Simulation summary

The (010) surface of orthorhombic Al2Sr3Si2 (space group Immm) (9.5 Å film) was studied in HSE06, where its D(E) averaged from about 0.2 eV below to about 0.2 eV above EF equals 0.389 states/eV per atom. Within AM05, the (100) surface of monoclinic Ag4AuPd (space group C2/m) (17.0 Å film) is found to have a D(E) averaged from about 0.2 eV below to about 0.2 eV above EF of 0.271 states/eV per atom.